First-principles data

We ran py-sc-fermi, on r2SCAN+rVV10's energies with HSE06's band edges on AgAuSc2O4 (Pbcm) (put: acceptor, on: anion, density: 19, kelvin: 700, level: hse06-edges) (remark: for the dopant alone) and found that its log₁₀ of the hole density p (cm⁻³) at 700 K is 17.1 and its E_F − E_V at 700 K is 0.55 eV.